## scheelite-type VScO4 (space group I4_1/a, no. 88), Sn_V, 1/10 substitution
r²SCAN results
a: 4.881 Å
lattice parameter c: 10.61 Å
average bond length at the dopant site (4 nearest neighbors): 1.967 Å
ΔV/V (per-atom volumes): 1.124 %

## (010) orthorhombic CdSrRaSb2 surface (space group Cmc2_1, no. 36), 9.4 Å thick film
HISS results
theoretical band gap Eg: 1.01 eV

## orthorhombic InTi3N (space group Cmmm, no. 65)
HSE06 results
electronic DOS in a window of about ±0.4 eV centered on the Fermi energy: 0.472 states/eV per atom

## Mo4AlS8 (space group F-43m), W substituting for Mo, 1 in 8
PBEsol results
a: 9.663 Å
average bond length at the dopant site (9 nearest neighbors): 2.567 Å
ΔV/V (per-atom volumes): 0.037 %